Calculated properties

r2SCAN+rVV10 gives monoclinic (P21/c) HfO2 with La on 3.12% of the cation sites, Y on 3.12% of the cation sites and compensating vacancies on 1.56% of the O sites (stress-free, one quasi-random Hf30LaYO63 cell) a mass density of 9.855 g/cm^3 and an effective polar phonon wavenumber of 335 1/cm. HSE06 predicts that the Ti_{Hf}–Al_{Hf} pair in ordered Hf0.5Zr0.5O2 [Pc, No. 7] (polar orthorhombic phase, Hf and Zr in alternate (001) planes, charge 0, spin 1/2, about C1 symmetry, nucleus: Zr with 7 O at 2.01 to 2.28 Å, 2.25 Å from the atom with the most spin) (remark: a lower, rearranged state exists; the isotropic part is numerically unsure by about 3 MHz; the isotropic part lacks core polarization) has an isotropic component of the ⁹¹Zr hyperfine tensor of 6.01 MHz. harmonic transition-state theory on optB88-vdW//rev-vdW-DF2 gives the dissociation of adsorbed SiHCl3 into adsorbed SiCl3 and H on the Cl-covered, Si-terminated NiSi2(111) surface (8.7 Cl nm⁻²) (1.15 nm² cell) (remark: the same calculation in rev-vdW-DF2 missed its lab check on clean surfaces' barriers; the barrier may be too high, as the path starts above the reactants' lowest state; the surface itself rearranges; the layer rearranges into a higher form than its reference, and a lower one may exist; may be too fast, as any rise to the separated fragments isn't counted) a log10 of the reactive sticking probability at 300 °C, assuming no blocking by the layer of -22.6. r2SCAN on r2SCAN+rVV10 geometries gives the reaction Ge-Ge + CH3OH → Ge-OCH3 + H-Ge of one molecule with one Ge-Ge bond in amorphous GeSe network (at one 2.6 Å bond picked as typical, with the attacked Ge bonded to 3 Se and 1 Ge, and the leaving Ge to 2 Se and 1 Ge at angles of 94° and 103° to the bond) (remark: the same calculation in r2SCAN+rVV10 missed its lab check on reaction energies; a learned potential made the glass; the attacked bond doesn't fully break) a reaction energy ΔE referenced to the isolated molecule and the bare glass, negative if favorable of 1.18 eV. PBEsol predicts that the band of the Si-H stretch of SiH bonded to three Si (one mode per cell) at the reacting site after the step Si2H6(g) → Si2H5* + H* (at two neighbouring top atoms (bare Si and bare Si)) on Si(111) with adsorbed H covering the rest of the surface (1.2 nm² cell) (remark: the product may have lower forms) has a harmonic vibrational wavenumber ν̃ of 2084 1/cm. PBEsol predicts that Sn at the Ir Σ3 (111)[1-10] symmetric tilt GB (fcc) (one solute atom per 0.77 nm²) (remark: the same calculation in r2SCAN missed its lab check) has an energy change on moving the solute from a substitutional site in bulk Ir to the most stable segregation site of -0.12 eV. rev-vdW-DF2 predicts that *CHC → *C2 + *H on NiAl(100) (Al-terminated) (remark: not checked against measurements) has a reaction energy with each species adsorbed separately of 0.21 eV. rev-vdW-DF2 predicts that the dissociation of adsorbed Si2H6 into adsorbed SiH3SiH2 and H on CH2CHCH2-precovered Ni/Si-terminated NiSi(111) (1.7 CH2CHCH2/nm²) (1.16 nm² cell) has a stretched Si-H bond length in the TS geometry (bond breaking) of 1.62 angstrom, a magnitude of the imaginary vibrational wavenumber at the saddle point, slab kept rigid of 80 1/cm, a total net Bader charge of the adsorbed species in the TS geometry of -0.16 e and a zero-point energy contribution to the forward activation barrier of -0.06 eV. B2GP-PLYP-D3(BJ)//ωB97X-D3(BJ) gives the gas-phase dissociative ionization e⁻ + HfMe(NMe2) → HfMe + NMe2⁺ (rearranged) + 2 e⁻ (remark: not checked against measurements; the spin-orbit correction may lower a closed shell slightly too much) a thermochemical onset at 0 K of 9.85 eV. LDA gives tetragonal (P42/nmc) HfO2 co-doped with 6.25 at.% La and 6.25 at.% V (cation basis) (stress-free, one quasi-random Hf28La2V2O64 cell) (remark: the same calculation in r2SCAN+rVV10 missed its lab check; the tetragonal cell is distorted, and is tetragonal only on average; the cell is held, and may deform if free; linear only in small fields) an orientationally averaged static dielectric constant, clamped cell of 33.0, a smallest principal component of the clamped static dielectric tensor of 24.5, an intermediate principal value of the clamped static dielectric tensor of 34.8 and an ε_max^S (static, largest principal value) of 39.7. transition-state theory on r2SCAN+rVV10 gives the ligand transfer F* + CH3OH → OCH3* + HF, which hands OCH3 to a top Ga atom (originally bonded to 3 F and 2 O) on fluorinated β-Ga2O3(010), θ(F) = 11.6 nm⁻² (1.37 nm² cell) (remark: this method missed its lab check on barriers; the products lie above the transition state; the surface is metastable, as it has a lower form) a log10 of the surface reaction rate constant in s⁻¹ at 150 °C, from the adsorbed state of -0.2, a log10 of the surface reaction rate constant in s⁻¹ at 250 °C, from the adsorbed state of 2.4 and a log10 of the surface reaction rate constant in s⁻¹ at 350 °C, from the adsorbed state of 4.2. r2SCAN gives an O atom (bonded to 5 In; 3.00 Å from the defect) at an O vacancy (charge 0; the missing O was bonded to 3 In and 2 Zn; nearest metals In at 1.5 Å, In at 2.3 Å, In at 2.4 Å, Zn at 2.4 Å and Zn at 2.5 Å) in amorphous InGaZnO_x (In/Ga/Zn molar ratio 4/1/1) (remark: not checked against measurements; a learned potential made the glass; with the core hole its sign may differ) an initial-state ΔBE(O 1s) vs. the O mean in the defect-free film of 0.13 eV and an O 1s binding energy shift in the initial-state approximation, relative to the same atom without the defect of -0.01 eV. r2SCAN+rVV10//rev-vdW-DF2 gives the surface reaction SiBr2Cl2* → SiBrCl2* + Br* over ZrSi2(021), Si-terminated, axes c < a < b (remark: the same calculation in rev-vdW-DF2 missed its lab check; DFT didn't follow the whole path) a forward barrier E_a,fwd, referenced to the adsorbed reactant of 0.25 eV and an E_TS relative to the gas-phase reactant of -0.21 eV. r2SCAN gives a Ga atom (neighbours O at 1.84, 1.86 and 1.88 Å; H at 1.59 Å; nearest metal Ga at 2.97 Å; 1.59 Å from the defect) at an O vacancy holding one H (charge +1; as H on metal; the missing O was bonded to 3 Ga; nearest metals Ga at 1.9 Å, Ga at 1.9 Å, Ga at 2.6 Å, In at 3.2 Å and Ga at 3.3 Å) in a-InGaO (In:Ga = 1:2) (remark: such values missed their lab check; a learned potential made the glass) a nuclear quadrupole coupling constant C_Q of ⁷¹Ga of -17.7 MHz and an EFG tensor asymmetry of 0.77. ωB97M-V//r2SCAN+rVV10 predicts that the etch step CF4(g) → CF3 (on 1 O and 1 Ti) + F (on 1 Ti), with the surface's Ti-O parted (CF4 breaking its C-F bond) on bare anatase TiO2(001) (1.28 nm² cell) (remark: not checked against measurements; the surface is metastable, as it has a lower form) has an initial-state adsorption energy E_ads (negative values indicate binding) of -0.25 eV and an energy change from the separated reactants to the product of -2.62 eV. r2SCAN ΔSCF on r2SCAN+rVV10 geometries predicts that an N atom (in C6H16HfN2; bonded to 2 C and Hf; accepting an H bond from O) of the adsorbed product of the step O-H* + O-Hf(NEtMe)3* → (O)2Hf(NEtMe)2* + HNEtMe (earlier: Hf(NEtMe)4 binds at O-H and loses NEtMe as HNEtMe) on surface-hydroxylated m-ZrO2(-111) (4.5 OH_br/nm²) (coverage 0.75 per nm²) (remark: not checked against measurements; the product may have lower forms) has a change in N 1s binding energy from its value for N bonded to 2 C and one Hf in tetrakis(ethylmethylamido)hafnium(IV) vapour of -0.54 eV, a N 1s core-level shift in the initial-state approximation, referenced to N bonded to 2 C and one Hf in the free Hf(NEtMe)4 molecule of 0.41 eV and a N 1s core-level shift (final-state part only) vs. N bonded to 2 C and Hf in gas-phase tetrakis(ethylmethylamino)hafnium of -0.95 eV. r2SCAN gives the V_{Ga}–O_{As} pair in GaAs (net spin 2 μB at charge 0 and 1 μB at charge -1) (remark: this method missed its lab check) a charge-state transition level (0/-1) referenced to the VBM of 0.04 eV and a charge-state transition level (0/-1) under the CBM of 0.92 eV. r2SCAN gives the Ga_{N} defect in TiN [Fm-3m, No. 225] a partial charge on gallium from Bader analysis of -1.08 e, a Ga magnetic moment of 0 μB, a relaxation volume of 12.8 Å3 and a d_min(Ga-Ti) of 2.30 angstrom. ωB97X-D3(BJ) predicts that the gas-phase metathesis of Si(CH3)4 with SiH3N(CH3)2 yielding Si(CH3)3(N(CH3)2) and SiH3CH3 has an activation entropy at 298 K and 1 bar relative to the separated reactants on the singlet surface of -209.9 J/(mol K) and a ZPE(TS) − ΣZPE(isolated reactants) for the singlet path of 14.7 kJ mol⁻¹. DD-RSH-CAM predicts that the La_{Ge} defect in rutile GeO2 [P4_2/mnm, No. 136] (remark: a charge may not be stable; this method missed its lab check on levels) has a ZPL position for electron capture by a center of charge 0 of 3.49 eV, a d_FC (electron capture, initial charge state 0) of 1.62 eV, a mean phonon energy ħω for electron capture at q = 0 of 74 meV, a lower bound on the HR factor for electron capture at charge 0 of 22.0, a classical nonradiative multiphonon (NMP) barrier for electron capture in charge state 0 of 0.54 eV and a photoluminescence peak energy for radiative recombination of a conduction-band electron with the defect in charge state 0 of 1.87 eV. harmonic transition-state theory on r2SCAN+rVV10//rev-vdW-DF2 gives Si3H8(ads) → SiH3SiH2SiH2(ads) + H(ads) on Si-terminated RhSi(011), MnP structure with axes b < a < c, at an F precoverage of 10.1 nm⁻² (1.58 nm² cell) (remark: the same calculation in rev-vdW-DF2 missed its lab check on clean surfaces' barriers; the surface itself rearranges; the layer rearranges into a lower form than its reference; the layer has a lower arrangement that the search missed; counts from the reactant's rearranged layer; may include a further rebuilding of the surface; a lower path, on which other bonds change too, may exist; the barrier may be too low, as DFT didn't follow the whole path; DFT didn't follow the whole path) a base-10 logarithm of the forward reaction rate constant in s⁻¹ at 200 °C of 11.1, a base-10 logarithm of the forward reaction rate constant in s⁻¹ at 300 °C of 11.4 and a base-10 logarithm of the forward reaction rate constant in s⁻¹ at 400 °C of 11.6. RPBE//r2SCAN+rVV10 gives the ligand transfer F* + AlCl(CH3)2 → CH3* + AlFCl(CH3), which hands CH3 to a top Al atom (originally bonded to 3 O and 3 F; already with 2 CH3 in place of as many F) on fluorinated α-Al2O3(0001) with 15.3×10¹⁴ F/cm² (1.37 nm² cell) (remark: r2SCAN+rVV10 missed its lab check on barriers; a higher saddle may lie on the way; a lower path may exist; a surface atom is also pulled from its site; other bonds change too) an energy barrier from the adsorbed state of 0.14 eV, a transition state energy with respect to the separated reactants of 0.35 eV, a reverse activation energy from an intermediate of 1.22 eV and an E_a,overall (largest rise from any state to a later one, incl. desorption) of 0.98 eV. LAK with a full core hole on r2SCAN geometries gives an O atom (neighbours Zn at 1.95 Å (which has 4 O), In at 2.06 Å (5 O), In at 2.13 Å (6 O)) in amorphous In-Zn oxide (In:Zn = 5:1) (defect-free, quenched sample 2, 1 eV broadening, energy scale calibrated to ZnO's measured peak) (remark: such values missed their lab check; a learned potential made the glass) a photon energy at which the O K-edge absorption cross section first reaches 0.25 Mb of 531.00 eV, an O K-edge XAS centroid (528–548 eV) of 538.49 eV, an O K-edge NEXAFS peak position (1st of 3) of 532.4 eV, an energy position of oxygen K-edge XANES peak 2 of 3 of 534.5 eV and an O K-edge photoabsorption peak location (no. 3 of 3) of 538.1 eV. HSE06 (relaxed in HSE06) predicts that H_i in a-In-Nb-O (In:Nb = 5:1) (remark: a learned potential made the glass; not checked against measurements; the RPA puts such levels lower in energy; single trapped electrons weren't searched, and may be lower in hybrids) has a site-to-site spread (1σ) in the (+1/-1) defect level with only the hydride included in charge state -1 of 0.19 eV.